1. (La, W)-codoped t-Hf<sub>0.5</sub>Zr<sub>0.5</sub>O<sub>2</sub> (P42/nmc) with dopants on 6.25% and 3.12% of cation sites, respectively, relaxed lattice parameters and positions (zero stress), one Zr<sub>15</sub>Hf<sub>14</sub>La<sub>2</sub>WO<sub>64</sub> SQS, no configurational averaging: r2SCAN+rVV10 effective coordination number of La 7.8, mean bond length of La 2.417 Å, effective coordination number of Hf 6.6, mean bond length of Hf 2.134 Å, effective coordination number of Zr 6.7, mean bond length of Zr 2.155 Å
2. Hf<sub>0.5</sub>Zr<sub>0.5</sub>O<sub>2</sub>:La,Cl (P21/c monoclinic) with 6.25% cation-site La and 3.12% anion-site Cl, relaxed lattice parameters and positions (zero stress), one Hf<sub>15</sub>Zr<sub>15</sub>La<sub>2</sub>O<sub>62</sub>Cl<sub>2</sub> SQS, no configurational averaging: r2SCAN+rVV10 effective coordination number of La 6.4, mean bond length of La 2.379 Å, effective coordination number of Hf 6.6, mean bond length of Hf 2.134 Å, effective coordination number of Zr 6.6, mean bond length of Zr 2.149 Å